Calculated properties

1. C1 Se2 (P4_2/mnm), at 3 GPa, initial structure P41212: vdW-DF2 (remark: doubtful: it includes the strain energy of another functional's geometry) enthalpy relative to the P42/mnm phase 2.45 meV atom⁻¹